Calculated properties

## orthorhombic TiPd2In2 in Pmmn
r2SCAN results
volume-normalized absorption cross section of a small nanosphere in water (400–700 nm): 14 μm²/μm³
volume-normalized absorption cross section of a small nanosphere in water (700–1350 nm): 4.9 μm²/μm³

## monoclinic Ca8Ag2Bi in C2/m
r2SCAN results
volume-normalized absorption cross section of a small nanosphere in water (400–700 nm): 39 μm²/μm³
volume-normalized absorption cross section of a small nanosphere in water (700–1350 nm): 6.7 μm²/μm³

## monoclinic HfAgAu6 in C2/m
r2SCAN results
volume-normalized absorption cross section of a small nanosphere in water (400–700 nm): 16 μm²/μm³
volume-normalized absorption cross section of a small nanosphere in water (700–1350 nm): 5.2 μm²/μm³

## Mg3Ni7B2 in R-3m
r2SCAN results
volume-normalized absorption cross section of a small nanosphere in water (400–700 nm): 21 μm²/μm³
volume-normalized absorption cross section of a small nanosphere in water (700–1350 nm): 4.3 μm²/μm³

## monoclinic Sc6SnSb2Se3 in C2/m
r2SCAN results
volume-normalized absorption cross section of a small nanosphere in water (400–700 nm): 17 μm²/μm³
volume-normalized absorption cross section of a small nanosphere in water (700–1350 nm): 8.4 μm²/μm³

## cubic V6SnSi in Pm-3
r2SCAN results
volume-normalized absorption cross section of a small nanosphere in water (400–700 nm): 11 μm²/μm³
volume-normalized absorption cross section of a small nanosphere in water (700–1350 nm): 4.0 μm²/μm³

## hexagonal Sc2ZnAl3 in P63/mmc
r2SCAN results
volume-normalized absorption cross section of a small nanosphere in water (400–700 nm): 14 μm²/μm³
volume-normalized absorption cross section of a small nanosphere in water (700–1350 nm): 5.7 μm²/μm³

## Ca3Ni2Sn4 in C2/m
r2SCAN results
volume-normalized absorption cross section of a small nanosphere in water (400–700 nm): 16 μm²/μm³
volume-normalized absorption cross section of a small nanosphere in water (700–1350 nm): 6.7 μm²/μm³

## Zr8Cu in I4/mmm
r2SCAN results
volume-normalized absorption cross section of a small nanosphere in water (400–700 nm): 15 μm²/μm³
volume-normalized absorption cross section of a small nanosphere in water (700–1350 nm): 3.9 μm²/μm³

## rhombohedral Ca2Zn12Ga5 in R-3m
r2SCAN results
volume-normalized absorption cross section of a small nanosphere in water (400–700 nm): 7.5 μm²/μm³
volume-normalized absorption cross section of a small nanosphere in water (700–1350 nm): 2.3 μm²/μm³

## Pd2Pt5Cu in I4/mmm
r2SCAN results
volume-normalized absorption cross section of a small nanosphere in water (400–700 nm): 13 μm²/μm³
volume-normalized absorption cross section of a small nanosphere in water (700–1350 nm): 2.2 μm²/μm³

## Y3Ag2In3 in P-62m
r2SCAN results
volume-normalized absorption cross section of a small nanosphere in water (400–700 nm): 20 μm²/μm³
volume-normalized absorption cross section of a small nanosphere in water (700–1350 nm): 4.7 μm²/μm³

## 312 MAX phase Hf3SnC2
r2SCAN results
volume-normalized absorption cross section of a small nanosphere in water (400–700 nm): 15 μm²/μm³
volume-normalized absorption cross section of a small nanosphere in water (700–1350 nm): 5.7 μm²/μm³

## orthorhombic Ti2Ta3B6 in Cmmm
r2SCAN results
volume-normalized absorption cross section of a small nanosphere in water (400–700 nm): 13 μm²/μm³
volume-normalized absorption cross section of a small nanosphere in water (700–1350 nm): 5.0 μm²/μm³

## hexagonal Y4AuC2S in P-6m2
r2SCAN results
volume-normalized absorption cross section of a small nanosphere in water (400–700 nm): 15 μm²/μm³
volume-normalized absorption cross section of a small nanosphere in water (700–1350 nm): 3.9 μm²/μm³

## tetragonal MgCu2Si2 in I4/mmm
r2SCAN results
volume-normalized absorption cross section of a small nanosphere in water (400–700 nm): 15 μm²/μm³
volume-normalized absorption cross section of a small nanosphere in water (700–1350 nm): 8.9 μm²/μm³

## fcc Fe
r2SCAN results
volume-normalized absorption cross section of a small nanosphere in water (400–700 nm): 18 μm²/μm³
volume-normalized absorption cross section of a small nanosphere in water (700–1350 nm): 5.2 μm²/μm³

## BaMgIn11 in C2/m
r2SCAN results
volume-normalized absorption cross section of a small nanosphere in water (400–700 nm): 6.5 μm²/μm³
volume-normalized absorption cross section of a small nanosphere in water (700–1350 nm): 1.7 μm²/μm³

## tetragonal ScNiIrGa in I-4m2
r2SCAN results
volume-normalized absorption cross section of a small nanosphere in water (400–700 nm): 17 μm²/μm³
volume-normalized absorption cross section of a small nanosphere in water (700–1350 nm): 4.2 μm²/μm³

## Ni3Zn in C2/m
r2SCAN results
volume-normalized absorption cross section of a small nanosphere in water (400–700 nm): 19 μm²/μm³
volume-normalized absorption cross section of a small nanosphere in water (700–1350 nm): 4.2 μm²/μm³

## orthorhombic Mn6CoRu in Cmmm
r2SCAN results
volume-normalized absorption cross section of a small nanosphere in water (400–700 nm): 10 μm²/μm³
volume-normalized absorption cross section of a small nanosphere in water (700–1350 nm): 4.2 μm²/μm³

## tetragonal Mg4Au3Ga in P4/mmm
r2SCAN results
volume-normalized absorption cross section of a small nanosphere in water (400–700 nm): 9.1 μm²/μm³
volume-normalized absorption cross section of a small nanosphere in water (700–1350 nm): 1.4 μm²/μm³

## trigonal Ca3Ni2Cu2Sb4 in P-3m1
r2SCAN results
volume-normalized absorption cross section of a small nanosphere in water (400–700 nm): 14 μm²/μm³
volume-normalized absorption cross section of a small nanosphere in water (700–1350 nm): 9.7 μm²/μm³

## tetragonal LaNi9Si4 in I4/mcm
r2SCAN results
volume-normalized absorption cross section of a small nanosphere in water (400–700 nm): 21 μm²/μm³
volume-normalized absorption cross section of a small nanosphere in water (700–1350 nm): 6.8 μm²/μm³